Computed values

clean (110)-oriented RuAl surface, surface Ru atom (bonded to 6 Al and 4 Ru, and to C and O of the adsorbate; 0.2 Å above the adsorbate-free surface's top heavy atom) beside intact adsorbed CO2, surface concentration Γ = 1.00 nm⁻² by RPBE ΔSCF on r2SCAN+rVV10 geometries (remark: its lab check passed, but had no case like this) -> Ru 3d5/2 binding energy shift relative to the substrate peak 0.41 eV